{"formula": "V3WO8", "sg": "Immm, No. 71", "xc": "PBEsol", "volume [Å³ per atom]": 10.1}